Calculated properties

Task: estimate the r²SCAN result for a cubic Mg2Ge(110) slab (11.2 Å thick film).
Answer: surface energy 0.90 J/m²

Task: estimate the GGA-PBEsol result for the (11-20) facet of TiTa2WN4 (titanium tantalum tungsten nitride) in P3m1, #156 (4.3 Å thick film).
Answer: density of states within about 0.2 eV of the Fermi level 0.841 states/eV per atom